Computed values

Formula, Space group, System, Theory, Result
W₆IrPt, No. 123, -, BLYP, DOS within ~0.2 eV of E_F 0.930 states/eV per atom
Ta6CN2, P312, +1.2% uniaxial strain along [0001], DFT-LDA, DOS within ~0.2 eV of E_F 0.293 states/eV per atom; strain energy 2.316 meV per atom; longitudinal stress in uniaxial tension (+) or compression (−) 4.769 GPa
AuLi2AsTe4, P-42m, -, GGA-PBE, DOS within ~0.2 eV of E_F 0.368 states/eV per atom
BaZrAl4Ge4, P2/m, -1.5% biaxial strain in the (001) plane, r²SCAN, DOS within ~0.2 eV of E_F 0.376 states/eV per atom